According to PW91, Pb6 S1 Se2 Te3 in #12 has a computed minimum direct energy gap of 0.641 eV.
According to PBE0@PBE, Bi1 Na1 O6 Sn2 in #99 (under an applied pressure of 1.5 GPa) has a computed minimum direct energy gap of 4.542 eV.
At the DFT-LDA level, Ga1 In1 O6 Sc2 in #146 (+1.5% biaxial strain in (0001), no Poisson relaxation) shows a computed minimum direct energy gap of 3.102 eV.
At the HSE06@PBE level, Ge8 S1 Se7 in #8 shows a computed minimum direct energy gap of 1.514 eV.
At the DFT (PBE) level, Al4 As1 P2 Sb1 in #25 shows a computed minimum direct energy gap of 0.986 eV.
At the HSE06@PBE level, a sheet of SnCdBi4Te8 shows a computed minimum direct energy gap of 0.737 eV.
At the PBE+D3(BJ) level, Br7 Cl1 Ta1 Y1 in #1 shows a computed minimum direct energy gap of 1.531 eV.
According to DFT (PBEsol), Ba2 Hf1 O6 Pb1 in #225 (with the lattice vectors of Ba2PbTiO6) has a computed minimum direct energy gap of 3.134 eV.
At the HSE03 level, rock-salt sodium bromide in #225 shows a computed minimum direct energy gap of 5.211 eV. In experiments on it, the band gap is 7.5 eV (NaCl structure).
According to DFT (PBEsol), Cd1 Na2 Se4 Sn1 in #121 has a computed minimum direct energy gap of 1.494 eV.
At the r2SCAN meta-GGA level, alpha-quartz-type beryllium fluoride shows a computed minimum direct energy gap of 9.410 eV.
At the HSEsol level, Al1 In2 N4 Sc1 in #6 shows a computed minimum direct energy gap of 2.021 eV.